DFT results

According to RPBE//rev-vdW-DF2, W(CH3NCH2)* → W* + CH3NCH2* on the W(110) surface has an activation barrier from the adsorbed reactant of 0.49 eV. At the rev-vdW-DF2 level, the reaction Sc(CH3CH(CH2)CH3)I2* → Sc(CH3C(CH2)CH3)I2* + H* on Al/Sc-terminated Al3Sc(111) (remark: this method missed its lab check; the barrier may be too low, as DFT didn't follow the whole path) shows an activation barrier from the adsorbed reactant of 0.62 eV. According to rev-vdW-DF2, the reaction HCN* → CH* + N* on Al-terminated RuAl(100) (remark: this method missed its lab check) has an activation barrier from the adsorbed reactant of 1.62 eV and an energy of the transition state relative to the gas-phase reactant of 0.08 eV. According to rev-vdW-DF2, scission of SiCl3CH3* into SiCl2CH3* and Cl* on the (011) face of IrSi terminated by Si (axes b < a < c) (remark: this method missed its lab check; further bonds break past the saddle) has an activation barrier from the adsorbed reactant of 0.77 eV and an energy of the transition state relative to the gas-phase reactant of 0.29 eV. According to optB88-vdW//rev-vdW-DF2, splitting of CHNH* into co-products CH* and NH* on the (0001) face of cobalt (remark: the same calculation in rev-vdW-DF2 missed its lab check; the saddle has no imaginary mode on a rigid slab) has an activation barrier from the adsorbed reactant of 0.79 eV. At the r²SCAN+rVV10//rev-vdW-DF2 level, the reaction Al(acac)* → Al* + acac* on Al/Co-terminated CoAl(110) (acac: acetylacetonate) (remark: the same calculation in rev-vdW-DF2 missed its lab check; the slab's lower magnetic state isn't used) shows an activation barrier from the adsorbed reactant of 1.93 eV. According to optB88-vdW//rev-vdW-DF2, the surface reaction Al(N(CH3)2)2(Me-amd)(ads) → Al(N(CH3)2)(Me-amd)(ads) + N(CH3)2(ads) on Al/Rh-terminated RhAl(110) (Me-amd: N,N'-dimethylacetamidinate) (remark: the same calculation in rev-vdW-DF2 missed its lab check; the barrier may be far too high, as the path may not begin at the reactant's lowest pose) has an activation barrier from the adsorbed reactant of 0.92 eV and an energy of the transition state relative to the gas-phase reactant of -1.79 eV. At the optB88-vdW//rev-vdW-DF2 level, Mo(CO)2* → Mo(CO)* + CO* on the Mo/N-terminated β-Mo2N(001) surface (remark: the same calculation in rev-vdW-DF2 missed its lab check; the surface itself rearranges; the saddle has no imaginary mode on a rigid slab) shows an activation barrier from the adsorbed reactant of 1.00 eV. According to r²SCAN+rVV10//rev-vdW-DF2, the reaction SiHCl* → SiCl* + H* on Si-terminated C49-TiSi2(021) (axes a < c < b) (remark: the same calculation in rev-vdW-DF2 missed its lab check) has an activation barrier from the adsorbed reactant of 0.36 eV. According to optB88-vdW//rev-vdW-DF2, CH2CO dissociation into CH2 and CO on the Ni-terminated (100) surface of δ-Ni2Si (lattice axes b < a < c) (remark: the same calculation in rev-vdW-DF2 missed its lab check) has an activation barrier from the adsorbed reactant of 0.15 eV and an energy of the transition state relative to the gas-phase reactant of -1.19 eV. According to RPBE//rev-vdW-DF2, *CHOH → *COH + *H over Ir(111) has an activation barrier from the adsorbed reactant of 0.46 eV. At the rev-vdW-DF2 level, C–H bond scission in C5H6* to give C5H5* and H* on Ru(10-15) (remark: this method missed its lab check) shows an activation barrier from the adsorbed reactant of 0.48 eV and an energy of the transition state relative to the gas-phase reactant of -2.35 eV. At the r²SCAN+rVV10//rev-vdW-DF2 level, the reaction CH2C* → CH2* + C* on Mo(321) (remark: the same calculation in rev-vdW-DF2 missed its lab check) shows an activation barrier from the adsorbed reactant of 1.20 eV. At the rev-vdW-DF2 level, the splitting of adsorbed SiH2N(C(CH3)(NCH3))(CH3) into surface-bound SiH2 and N,N'-dimethylacetamidinate fragments on the CsCl-type RuSi(110) face terminated by both ruthenium and silicon (Me-amd: N,N'-dimethylacetamidinate) (remark: this method missed its lab check) shows an activation barrier from the adsorbed reactant of 0.67 eV. At the r²SCAN+rVV10//rev-vdW-DF2 level, the surface reaction Al(N(CH3)2)F2(ads) → AlF2(ads) + N(CH3)2(ads) on the Al termination of Al3Ti(110) (remark: the same calculation in rev-vdW-DF2 missed its lab check) shows an activation barrier from the adsorbed reactant of 1.04 eV and an energy of the transition state relative to the gas-phase reactant of -1.71 eV. At the rev-vdW-DF2 level, the TaN(10-11) surface reaction CH3C(CH2)CH3* → CH3C(CH2)CH2* + H* (ε phase, N-terminated slab) (remark: this method missed its lab check) shows an activation barrier from the adsorbed reactant of 0.59 eV and an energy of the transition state relative to the gas-phase reactant of -1.33 eV. According to r²SCAN+rVV10//rev-vdW-DF2, SiF3I(ads) → SiF3(ads) + I(ads) on NiSi(010) (Ni/Si termination, b < a < c) (remark: the same calculation in rev-vdW-DF2 missed its lab check) has an activation barrier from the adsorbed reactant of 0.28 eV and an energy of the transition state relative to the gas-phase reactant of -0.18 eV. According to RPBE//rev-vdW-DF2, the reaction Cu(hfac)(vtms)* → Cu(vtms)* + hfac* on Al-terminated θ-CuAl2(001) precovered with 21.9 Cu per nm² (1.83 nm² cell, hfac: hexafluoroacetylacetonate, vtms: vinyltrimethylsilane, SiC5H12) (remark: the surface itself rearranges; the layer rearranges into a lower form than its reference; it may split as it lands; the saddle has no imaginary mode on a rigid slab; counts from the reactant's rearranged layer; the layer is metastable; the reactant is unbound in this method, so this means little; the top lies below the separated reactants or products) has an activation barrier from the adsorbed reactant of -0.05 eV. According to optB88-vdW//rev-vdW-DF2, breakdown of Al(CH3)3* into Al(CH3)2* and CH3* on an Rh(111) surface carrying a preadsorbed Cl layer of 6.0 atoms per nm² (simulation cell of 1.01 nm² in the surface plane) (remark: the same calculation in rev-vdW-DF2 missed its lab check on clean surfaces' barriers; the layer rearranges into a higher form than its reference, and a lower one may exist) has an activation barrier from the adsorbed reactant of 0.03 eV, an energy of the transition state relative to the gas-phase reactant of -1.55 eV and an energy of the transition state less that on the clean surface, both relative to the gas of 0.60 eV. According to optB88-vdW//rev-vdW-DF2, Hf(CH2)(ads) → Hf(ads) + CH2(ads) on HfN(100) with mixed Hf/N termination (remark: the same calculation in rev-vdW-DF2 missed its lab check; the program warned about an electronic state) has an activation barrier from the adsorbed reactant of 1.92 eV. At the RPBE//rev-vdW-DF2 level, SiCl2* → SiCl* + Cl* on the Si-terminated TaSi2(10-12) surface (remark: the saddle is mainly another motion than the bond's breaking) shows an activation barrier from the adsorbed reactant of 0.29 eV and an energy of the transition state relative to the gas-phase reactant of -1.07 eV. According to RPBE//rev-vdW-DF2, hydrogen loss from adsorbed Si3H8 (Si3H8* → SiH3SiH2SiH2* + H*) on the Mo/Si-terminated (110) slab of tetragonal MoSi2 (remark: an adsorbate has partly split; it probably has a faster way to split) has an activation barrier from the adsorbed reactant of 0.88 eV. At the r²SCAN+rVV10//rev-vdW-DF2 level, the reaction CH3CH2CH2CH3* → CH3CH2CH2CH2* + H* on Si-terminated NbSi2(10-12) (remark: the same calculation in rev-vdW-DF2 missed its lab check; the surface itself rearranges) shows an activation barrier from the adsorbed reactant of 1.09 eV and an energy of the transition state relative to the gas-phase reactant of 0.69 eV. At the optB88-vdW//rev-vdW-DF2 level, SiN_ads → N_ads + Si_ads on NiAl(110), Al/Ni-terminated (remark: the same calculation in rev-vdW-DF2 missed its lab check) shows an activation barrier from the adsorbed reactant of 1.00 eV.